First-principles data

When titanium niobium molybdenum nitride (TiNb2MoN4) (P3m1) (ε_biax = -0.5% in the (11-20) plane) is calculated with optB88-vdW, the mean density of states in a window of roughly ±0.2 eV centred on EF is 0.411 states/eV per atom.